First-principles data

According to r2SCAN, SiS4O14 (space group #14) has an enthalpy of formation of -1.40 eV/atom.